Computed values

crystal	space group	theory	rigidity modulus [GPa]	modulus of elasticity [GPa]
NiBe7B	R3m	r2SCAN	77	196
Nb3Sb2Te5	I-43m	r2SCAN	70	170
ZrOs	Pm-3m	r2SCAN	110	283
KNi5BeAs2	P4/mmm	r2SCAN	38.7	98